Computed values

InGaZnO₄:P (R3m, 11.1% substitution on the Zn site, [P] = 1.4×10²¹ cm⁻³), crystal with Ga and Zn in separate layers, periodic array of neutral dopants, at the undoped r2SCAN lattice, site symmetry m, no spin-orbit coupling | TASK on r2SCAN geometries (remark: not checked against measurements; the host is distorted throughout the cell; another form is close in energy, and other methods may prefer it; the valence band edge is ill-defined) | computed band centre of the P p gap band above the VBM 1.36 eV | computed P p in-gap band minimum above the valence-band edge 1.20 eV | computed phosphorus p gap-level top above the VBM 1.40 eV | filling fraction of the gap level with P p character 100 % | P-projected weight of the P p-derived gap state 32 %